[DFT-LDA] Pt3Se4Te2 (Cm), at 1.5 GPa: DOS near EF (about ±0.2 eV) = 0.338 states/eV per atom